| Compound | Space group | Theory | Remark | Incompressibility [GPa] |
|---|---|---|---|---|
| Cr₂FeCoO₆ | R3, No. 146 | SevenNet-0 (machine-learned potential) | - | 139 |
| Cd₃CSe | Pmmm, No. 47 | MACE-MPA-0 (machine-learned potential) | doubtful: it relaxed to a cell whose proportions differ from the given one's by over 8% | 50 |
| Mg2TiSiO6 | R3 | GGA-PBEsol | - | 184 |
| Cd₂HgSeTe₂ | P3m1, No. 156 | GGA-PBE | - | 38 |